Simulation summary

- hydroxylated monoclinic HfO2(-111), with 2.3 terminal OH and 2.3 bridging OH per nm², after 3.1 exchanges per nm² of OH for Cl, one impact of a neutral 25 eV Ar atom, incident along the normal, on a line that passes 0.33 Å from Hf 1.4 Å below the top and 1.66 Å from O 0.9 Å below the top, slab at 0 K, depths below the host's highest atom, negative above it: r²SCAN molecular dynamics (remark: one trajectory, not a mean) gain in potential energy (at 132.5 fs) 7.38 eV, gain in potential energy (at 254 fs) 5.72 eV
- (100)-oriented Si slab with a 2×1 reconstruction and every dimer atom singly terminated by Br, one impact of a neutral 50 eV Ar atom, incident at 30° from the normal, on a line that passes 1.79 Å from Br 2.1 Å above the top and 1.40 Å from Si at the top, slab at 0 K, depths below the host's highest atom, negative above it: r²SCAN molecular dynamics (remark: one trajectory, not a mean) gain in potential energy (at 0.8 fs) -0.01 eV, gain in potential energy (at 5 fs) 0.02 eV, gain in potential energy (at 9.2 fs) 0.34 eV, gain in potential energy (at 13.4 fs) 1.82 eV, gain in potential energy (at 17.7 fs) 5.10 eV, gain in potential energy (at 22.2 fs) 6.53 eV
- initially bare W(110), then modified (added F: 4.7 per nm²), recoil ejection of W from the surface, kick along the outward normal to the W atom, which has 10 W-W and 1 W-F bonds to the surface and lies 1.59 Å below the highest atom, 0.85 nm² cell at 0 K, one trajectory after a recoil of 11.67 eV: r²SCAN molecular dynamics gain in potential energy (at 15.73 fs) 1.29 eV, gain in potential energy (at 33.07 fs) 2.98 eV, gain in potential energy (at 49.13 fs) 4.62 eV, gain in potential energy (at 72.01 fs) 6.28 eV, gain in potential energy (at 94.9 fs) 7.62 eV, gain in potential energy (at 124.32 fs) 8.60 eV
- Cl-terminated Si0.5Ge0.5(100)-(2×1) (one Cl per dimer atom), one impact of a neutral 50 eV Ar atom, 0° incidence, targeted 0.1 Å from the highest atom, which is Cl, passing 0.10 Å from Cl 2.0 Å over the top and 0.75 Å from Ge level with the top, 0 K slab, z positive into the surface from the host's highest atom: r²SCAN molecular dynamics (remark: one trajectory, not a mean) gain in potential energy (at 603 fs) 19.86 eV